Simulation summary

| compound | symmetry | case | theory | remark | conductance per unit width in the ballistic limit (Fermi energy shifted by -0.2 eV) [G₀/nm] | conductance per unit width in the ballistic limit (Fermi energy shifted by -0.1 eV) [G₀/nm] | conductance per unit width in the ballistic limit (Fermi energy shifted by +0.1 eV) [G₀/nm] | conductance per unit width in the ballistic limit (Fermi energy shifted by +0.2 eV) [G₀/nm] |
|---|---|---|---|---|---|---|---|---|
| nickel monoaluminide | No. 221 | freestanding 0.61-nm-thick (110)-oriented thin film, 3 atomic layers, with 8.6 F atoms/nm² adsorbed in an ordered layer on the top face, 300 K, current along [1-10] | RPBE on rescaled r2SCAN geometries | not checked against measurements | 7.19 | 7.17 | 6.81 | 6.46 |